DFT results

[rev-vdW-DF2] Ga₃RuSr [I4mm] (remark: doubtful: it includes the strain energy of another functional's geometry): enthalpy of formation = -0.32 eV/atom
[r2SCAN] AuPdHf₂ [Fm3̄m]: enthalpy of formation = -0.51 eV/atom
[rev-vdW-DF2] Hg₂ZnSSe₂ [Cmc2₁] (remark: doubtful: it includes the strain energy of another functional's geometry): enthalpy of formation = -0.36 eV/atom
[LDA] ordered Hg₀.₂₅Mg₀.₇₅Te [Amm2]: enthalpy of formation = -0.66 eV/atom